Computed values

According to SevenNet-0 (machine-learned potential), Rb4GeS4 [P-43m] has a ΔE<sub>f</sub> of -0.99 eV/atom. At the PBEsol level, Si<sub>2</sub>CGe [No. 8] shows a ΔE<sub>f</sub> of 0.18 eV/atom. According to MACE-MPA-0 (machine-learned potential), MgAuAl [No. 216] (remark: without LO-TO splitting) has a highest phonon wavenumber at q = 0 (without LO–TO splitting) of 245 cm-1. At the PBEsol level, Al<sub>2</sub>B<sub>2</sub>N<sub>3</sub>As [No. 8] shows an average distance from the As site to the atoms in its nearest-neighbour shell of 2.049 angstrom. At the PBE level, MoP [P-6m2] (-0.8% uniaxial strain along [11-20]) shows a density of states N(E) averaged over approximately E<sub>F</sub> ± 0.2 eV of 0.396 states/eV per atom, an average Fermi velocity of 6.116 10⁵ m/s, an energy relative to the unstrained structure of 0.844 meV per atom and a uniaxial stress (+ tensile, − compressive) of -2.261 GPa. At the PBE+U level, Eu<sub>3</sub>Pd<sub>20</sub>Si<sub>6</sub> [No. 225] shows a total magnetic moment per atom of 0.72 μB/atom. At the PBEsol level, CdSnO3 [R32] (+1.5% uniaxial strain along [1-100]) (remark: doubtful) shows a harmonic average of the effective mass of holes over crystal directions of 1.629 m₀. According to PBE, MnFePtNi<sub>9</sub> [No. 38] (+2.4% biaxial strain in the (001) plane) has a total magnetic moment per atom of 1.03 μB/atom.